Q: What does r2SCAN give for orthorhombic ScPdCu [Cmcm]?
A: The intrinsic resistivity at 300 K is 19 μΩ-cm.